First-principles data

PET-MAD-S 1.6 (machine-learned potential) run on CsKNH5 [Cm] finished: G_Hill = 5.41 GPa, aggregate Young's modulus Y (VRH) = 13.77 GPa, highest Gamma-point phonon wavenumber of the calculated cell = 3270 cm⁻¹, VRH Poisson's ratio = 0.271, longitudinal sound speed in the polycrystalline material = 2.793 km/s, shear sound speed (polycrystalline) = 1.565 km/s
DFT (r2SCAN) run on Ca4MgSe5 [R-3m, No. 166], neutral oxygen interstitial (O_i), 30-site supercell finished: largest displacement of a host atom = 0.513 Å
vdW-DF3-opt2 run on stannite Ag2CdSnSe4, chlorine-on-selenium substitution (ClSe), 1 of 20 replaced finished: computed widest band gap in the vicinity of the Fermi level = 0.234 eV, computed E_LUMO − E_HOMO = 0.000 eV
DFT (PBEsol) run on Sn6Ge5Si [P3m1, No. 156], gallium-on-tin substitution (GaSn) (site 4 of 6), 1 of 24 replaced (remark: doubtful: the average over energy may be far from the value at the Fermi level itself, and can even change the other way) finished: N(E) within ~0.4 eV of EF = 0.169 states/eV per atom
optPBE-vdW run on CsAgBr2Cl [I4/mmm], neutral Cl vacancy, 30-atom cell, from the pure elements (remark: doubtful) finished: formation energy = 1.12 eV
HLE17 run on BaSeS [Cmcm, No. 63] finished: computed VBM–CBM gap = 1.66 eV
r2SCAN+SOC run on CaZn4Ge3 [P4/mmm], As substituting for Ge (8-fold site), 1 in 12 finished: N(E) within ~0.4 eV of EF = 0.170 states/eV per atom
DFT (PBEsol) run on Ti6SnSb2 [P-62m], (10-10) surface, 6.2 Å film finished: surface energy per unit area = 1.71 J/m^2
hybrid DFT (HSE06) run on BaAuSn [P-6m2, No. 187] finished: N(E) within ~0.2 eV of EF = 0.391 states/eV per atom, average Fermi velocity = 5.982 10⁵ m/s
rev-vdW-DF2 run on Sr2Pt4AlSi3 [P-4m2, No. 115], neutral vacant platinum site (VPt) (site 3 of 3), 30-atom supercell, referenced to the pure elements (remark: doubtful: it includes the strain energy of another functional's geometry) finished: formation energy = 2.75 eV
AM05 run on Ca2Pt7CuP3 [I-4m2, No. 119], neutral hydrogen interstitial (H_i), 26-atom supercell, referenced to the pure elements (remark: doubtful: it includes the strain energy of another functional's geometry) finished: formation energy = 0.35 eV
r2SCAN+SOC run on MgTi2Pd4Zn [R-3m, No. 166] finished: N(E) within ~0.4 eV of EF = 0.771 states/eV per atom
DFT (PBEsol) run on TaCoNiSi3 [R3m, No. 160], manganese-on-cobalt substitution (MnCo), 1 of 4 replaced finished: ΔE_sub = 0.76 eV
DFT (r2SCAN) run on PtCu2Al(0 1 0) surface [C2/m, No. 12], slab thickness = 6.9 Å finished: surface energy per unit area = 1.97 J/m^2
DFT (LDA) run on Mo2SSe2Te [Cm, No. 8], two-dimensional (2D) nanosheet, 1-layer (remark: doubtful) finished: CBM depth below vacuum = 3.81 eV
hybrid DFT (HSE06) run on GaAlNP [Pmc21, No. 26] finished: computed VBM–CBM gap = 1.00 eV